compound	symmetry	case	method	remark	result
SiH₂Br/C54-TiSi₂(131) (Si/Ti-terminated, axis convention a < b < c)	-	-	RPBE//rev-vdW-DF2	the same calculation in rev-vdW-DF2 missed its lab check	formation energy taking SiH₄(g), HBr(g) and H₂(g) as reference states -1.61 eV
bare Ru(0001)	-	N atom (bonded to 2 C and Ta, and to Ru of the surface; one of 3 alike) of intact adsorbed Ta(NMe2)5, coverage 0.99 per nm²	RPBE ΔSCF on r²SCAN+rVV10 geometries	not checked against measurements; at best metastable, as a reacted form is lower	core-level N 1s binding-energy shift (relative to N bonded to 2 C and Ta in gaseous Ta(NMe2)5, 1.45, 1.45 and 2.04 Å from its heavy neighbours, after adding the adsorbate-free surface's work function) 0.48 eV
Al-for-Ni substitution in amorphous Ni₅₀Zr₅₀	-	mean over sites	PBEsol on r²SCAN geometries	not checked against measurements; a learned potential made the glass; only 2 sites gave a value; sites were chosen for an easy hop of the host's atom	barrier to jump into a neighbouring Ni vacancy 0.38 eV
amorphous indium gallium oxide with an atomic In:Ga ratio of 2:1	-	O atom (bonded to 1 In and 2 Ga; 3.14 Å from the defect) at an O vacancy holding one H (charge +1; as H on metal; the missing O was bonded to 2 In and 1 Ga; nearest metals Ga at 1.9 Å, In at 2.0 Å, In at 2.1 Å, Ga at 3.4 Å and In at 3.6 Å)	LAK on r²SCAN geometries	such values missed their lab check; a learned potential made the glass	¹⁷O quadrupole coupling C_Q (eQV_zz/h) 5.40 MHz
hydroxylated m-ZrO₂(1̄11) (4.5 μ-OH per nm²)	-	band of the bend of OH bonded to two Zr (the higher in wavenumber of 2 such; 5 modes per cell) at the reacting site before the step O-H* + HfCl4 → O-HfCl3* + HCl, 1.3 nm² cell	GGA-PBEsol	such values missed their lab check in r2SCAN+rVV10	mean harmonic wavenumber weighted by IR intensity 763 cm⁻¹
gas-phase bond fission of HCOOH yielding HOCO + H	-	parent molecule: formic acid	CCSD(T)//ωB97X-D3(BJ)	not checked against measurements	bond dissociation energy D_0 4.25 eV
Cu-decorated Σ5 (310)[001] symmetric tilt grain boundary in bcc Mo	-	substituting for Mo, 3.19 solute atoms per nm²	PBEsol + Landauer transport	the same calculation in r2SCAN missed its lab check on pure metals' clean boundaries; the solute changed the boundary's structure; may not be converged	segregation-induced change in GB specific resistance 0.213 fΩ m²; area-normalized resistance 0.851 fΩ m²; average probability of electron reflection 51.9 %; Landauer conductance per unit area 0.6094 ×10¹⁵ S/m²
Th at the coincidence interface of Ir(111) with Ta-terminated WC-type TaN(0001)	-	substituting on the most open Ir site, one solute atom per 1.02 nm², matched at 16:13 surface cells, rotated by 13.9°, TaN strained by 2.7% and 2.7%	r²SCAN	not checked against measurements; an idealized interface, with no sites tried inside the TaN	solute binding energy relative to a substitutional site in bulk Ir, negative if bound 1.07 eV
gaseous IrCp(C2H4)2	-	name: (cyclopentadienyl)bis(ethylene)iridium	ωB97M-V//ωB97X-D3(BJ)	not checked against measurements	vertical ionization potential 7.55 eV; adiabatic ionisation potential (AIP) 6.98 eV
indium gallium zinc oxide (InGaZnO₄)	P2/m, monoclinic	Zn_In, Ga and Zn ordered in rows, charge 0, spin 1/2, on the In site with 6 O at a mean 2.19 Å, about C2h symmetry, nucleus: In with 6 O at 2.16 to 2.23 Å, 2.18 Å from the atom with the most spin, mean of 4 alike	DD-PBE0 on HSE06 geometries	-	¹¹⁵In nuclear quadrupole coupling constant 139 MHz; Voronoi spin population of the atom -0.001 electrons
Au₂Be	I4/mmm, tetragonal	r2SCAN structure	r²SCAN with spin–orbit coupling	-	ρ₀λ product along a (constant mean free path approximation) 9.02 ×10⁻¹⁶ Ω m²; ρ₀λ product along c (constant mean free path approximation) 9.30 ×10⁻¹⁶ Ω m²; product of bulk resistivity and electron mean free path ρ_0λ (constant λ, conductivity averaged over directions) 9.11 ×10⁻¹⁶ Ω m²
the gas-phase ligand exchange Zn(CH3)2 + Si2H6 → ZnH(CH3) + CH3SiH2SiH3	-	-	r²SCAN-D4//ωB97X-D3(BJ)	not checked against measurements	enthalpy change from reactants to products at 298 K -11.8 kJ mol⁻¹
bare rutile-phase SnO₂ (110) substrate	-	surface O atom (bonded to 2 Sn, and to Mo of the adsorbate; 0.1 Å below the adsorbate-free surface's top heavy atom) beside the adsorbed product of the step MoO2Cl2 → MoO2Cl* + Cl*, coverage 0.78 per nm²	r²SCAN+rVV10	the product may have lower forms	min. O-Sn bond distance 2.13 Å; longest O-Sn bond distance 2.23 Å; d(O–Mo_ads) 1.93 Å
iridium monosilicide (IrSi)	Pnma, orthorhombic	oxygen trapped by the silicon vacancy	r²SCAN	not checked against measurements	log₁₀ c_v for 50% O trapping at 100 °C (c_v in vacancies per host atom) -16.8; log₁₀ c_v for 50% O trapping at 400 °C (c_v in vacancies per host atom) -9.4; log₁₀ c_v for 50% O trapping at 800 °C (c_v in vacancies per host atom) -6.0
180° domain wall on (010) in polar orthorhombic (Pca21) Hf₀.₈₇₅Zr₀.₁₂₅O₂	-	with the tetragonal pattern reversed and the polar layers in register, which is locally Pbca, one random arrangement of 168 sites	r²SCAN+rVV10	not checked against measurements	domain wall energy density -39 mJ/m²; mean barrier for the wall to move one step, held flat (with oxygen crossing the cation plane) 253 mJ/m²
Rh(CO)₂* → Rh(CO)* + CO* over the Si-terminated (011) facet of RhSi (MnP-type structure, b < a < c)	-	-	RPBE//rev-vdW-DF2	-	transition-state energy relative to the adsorbed reactant 0.72 eV
amorphous InGaZnO_x (In/Ga/Zn molar ratio 10/1/1)	-	O atom (neighbours Ga at 1.92 Å (which has 5 O), In at 2.15 Å (4 O), In at 2.16 Å (6 O), In at 2.31 Å (6 O); 2.29 Å from the defect) at an O vacancy holding one H (charge +1; as H on metal; the missing O was bonded to 3 In; nearest metals In at 1.9 Å, In at 2.2 Å, In at 2.8 Å, In at 3.3 Å and In at 3.6 Å)	r²SCAN	such values missed their lab check; a learned potential made the glass	¹⁷O quadrupole coupling C_Q (eQV_zz/h) -1.50 MHz; quadrupolar asymmetry parameter η_Q 0.46
P6₃mc phase of GaN with 2.08% of its nitrogen atoms replaced by selenium (9.2×10²⁰ cm⁻³)	-	periodic array of neutral dopants, at the undoped r2SCAN lattice, no spin-orbit coupling	LAK on r²SCAN geometries	the same calculation in HSE06 missed its lab check	Fermi level with the valence band maximum set to zero 3.813 eV; blue shift of the absorption edge 1.269 eV; optical effective mass of the conduction electrons 0.425 mₑ; unscreened plasma energy ħω_p 1.72 eV
bare TiN(100) surface versus an amorphous SiO₂ surface with 4.1 OH per nm²	-	initial uptake of WF6 after the inhibitor butanethiol (100 Pa; a layer with a one-molecule gap in each cell wherever it stays), precursor at 10 Pa	transition-state theory on optB88-vdW//r²SCAN+rVV10 (no better than guessing on published processes)	r2SCAN+rVV10 missed its lab check on sticking probabilities; first steps on ideal surfaces, not a film's selectivity; one patch of a glass that a learned potential made; the limits are for a further step that takes 1 s or no time; the slab has a lower form; this approach missed its lab check on selectivity; uptake on TiN(100) is rough	lower limit of log10 of the uptake rate on TiN(100) over that on SiO₂ at 250 °C 2.7; lower limit of log10 of the uptake rate on TiN(100) over that on SiO₂ at 400 °C -0.8; lower limit of log10 of the uptake rate on TiN(100) over that on SiO₂ at 550 °C -3.0; upper bound of the log10 uptake-rate ratio of TiN(100) to SiO₂ at 250 °C 5.8; upper bound of the log10 uptake-rate ratio of TiN(100) to SiO₂ at 400 °C 4.9; upper bound of the log10 uptake-rate ratio of TiN(100) to SiO₂ at 550 °C 4.3
gaseous Ru(allyl)I(CO)⁻	-	doublet, anion of: (allyl)(carbonyl)iodoruthenium	ωB97X-D3(BJ)	-	zero-point vibrational energy 2.149 eV
bare germanium (100) with p(2×2) dimer buckling	-	one impact of a neutral 25 eV Ar atom, incident along the normal, on a line that passes 0.78 Å from Ge 3.0 Å below the top and 1.28 Å from Ge 4.4 Å below the top, slab at 0 K, depths below the host's highest atom, negative above it	r²SCAN molecular dynamics	one trajectory, not a mean	nearest-neighbor distance of the projectile at t = 39.1 fs 1.70 Å; nearest-neighbor distance of the projectile at t = 40.9 fs 1.67 Å; nearest-neighbor distance of the projectile at t = 58.5 fs 2.21 Å; nearest-neighbor distance of the projectile at t = 102.2 fs 2.95 Å; nearest-neighbor distance of the projectile at t = 138.3 fs 3.17 Å; nearest-neighbor distance of the projectile at t = 161.5 fs 4.00 Å
tetragonal P4mm BaTiO₃(001) ferroelectric capacitor with Pt(001) electrodes under short-circuit boundary conditions	-	17 cation planes thick, ending in BaO, fcc Pt strained to fit the film, abrupt single-domain model	PBEsol on r²SCAN+rVV10 geometries	not checked against measurements	through-thickness electric field in the film (positive along P, negative against it) 1.2 MV/cm
gaseous Mg(CF3)Cl	-	-	PBE0-D3(BJ)	-	d(Mg-C), centre to ligand 2.133 Å; d(Mg-Cl), centre to ligand 2.172 Å; intrinsic atomic orbital charge on the central Mg 1.50 e; Bader partial charge on the Mg centre 1.65 e
polar o-ZrO₂ with 6.25% of the cations replaced by Y and 1.56% of the O sites left vacant as compensation	-	(001) film at +1% biaxial strain, one quasi-random Zr30Y2O63 cell, uniform polarization reversal with oxygen crossing the cation planes, through Pbcm	r²SCAN	not checked against measurements	ΔE_sw (switching barrier) 151.9 meV per formula unit; relative energy of the reversed state (initial state = 0, dopants not redistributed) 2.9 meV per formula unit; ferroelectric polarization P_s along c, half of the total reversal 2P_s 69.3 μC/cm2
amorphous InGaZnO_x (In/Ga/Zn molar ratio 5/1/6)	-	In atom (bonded to 6 O; to 5 O without the defect; 3.07 Å from the defect) at interstitial H (charge -1; as a hydroxyl; nearest metals Zn at 2.1 Å, In at 2.4 Å, Zn at 2.5 Å, Zn at 2.6 Å and Zn at 2.9 Å)	LAK on r²SCAN geometries	such values missed their lab check, which had only other elements; a learned potential made the glass; the structure isn't a minimum in HSE06; it may ionize in a larger cell; metals trap two of the electrons, and in HSE06 such forms are almost never as stable as charge +1; includes a lasting rearrangement of the glass	¹¹⁵In quadrupolar coupling constant C_Q 108 MHz
homogeneous gas reaction MoO₂I₂ + HI → MoO(OH)I₃ (addition route)	-	-	transition-state theory with Eckart tunneling on ωB97M-V//ωB97X-D3(BJ)	not checked against measurements; part of the path wasn't followed, so the barrier may be higher; may be far slower at low pressure	common logarithm of the high-pressure limiting rate coefficient in cm³ molecule⁻¹ s⁻¹ at 100 °C -22.7; common logarithm of the high-pressure limiting rate coefficient in cm³ molecule⁻¹ s⁻¹ at 200 °C -20.9; common logarithm of the high-pressure limiting rate coefficient in cm³ molecule⁻¹ s⁻¹ at 300 °C -19.7; common logarithm of the high-pressure limiting rate coefficient in cm³ molecule⁻¹ s⁻¹ at 400 °C -18.8
wurtzite GaN co-doped with Zn (4.17% of cation sites) and Zr (4.17% of cation sites)	-	stress-free, one quasi-random Ga44Zn2Zr2N48 cell, uniform polarization reversal through the layered hexagonal structure	HSE06 on r²SCAN+rVV10 geometries	-	theoretical electronic band gap (at the transition state) 2.6 eV
cobalt disilicide (CoSi₂)	Fm3̄m, cubic	fluorite-type structure, under a constant hydrostatic pressure of 8 GPa, in shear on (001) along [110], other stresses relaxed, stress and strain counted from the hydrostatic state	r²SCAN	not checked against measurements; in r2SCAN an instability sets in before the peak	theoretical shear strength at the first true-stress peak 32.4 GPa; critical engineering shear strain at the stress peak 38.5 %
polar o-ZrO₂ co-doped on the cation sublattice with Al (12.5%) and Nb (12.5%)	-	stress-free, one quasi-random Zr24Al4Nb4O64 cell	r²SCAN+rVV10	-	cell volume per cation 33.29 Å^3; mean polar displacement of the anions from their fluorite sites 0.206 Å
hydrogenated amorphous silicon nitride (SiN:H) with 20% H (modelled as Si44N62H26)	-	reaction Si-H + H2S → Si-SH + H2 of one molecule with one Si-H bond, at one 1.48 Å bond picked as typical, with the attacked Si bonded to 2 H and 2 N, and the leaving H to 1 Si	rev-vdW-DF2 on r²SCAN+rVV10 geometries	barely checked against measurements; the glass is a bond-switching model; other bonds change too; probably about 0.2 eV too low, to judge by coupled cluster on molecules; includes the molecule's move from another atom, where it may react more easily	activation energy E_a from the lowest-energy pre-reaction state at the bond 1.02 eV
C40 tantalum disilicide	P6₂22, hexagonal	-	HSE	not checked against measurements	Sharvin conductance per unit area through the (0001) plane 0.341 ×10¹⁵ S/m²; Sharvin conductance per unit area through the (101̄0) plane 0.365 ×10¹⁵ S/m²; Sharvin conductance per unit area through the (112̄0) plane 0.382 ×10¹⁵ S/m²; Sharvin conductance per unit area through the (101̄1) plane 0.389 ×10¹⁵ S/m²; mean ballistic G/A, averaged over all planes 0.381 ×10¹⁵ S/m²
an isolated pair of neutral Na and As atoms	-	lowest electronic state found, spin-unrestricted	scalar-relativistic r²SCAN	-	⟨S²⟩ at 1.8 Å 2.01; ⟨S²⟩ at 2 Å 2.01; ⟨S²⟩ at 2.2 Å 2.01; ⟨S²⟩ at 2.4 Å 2.02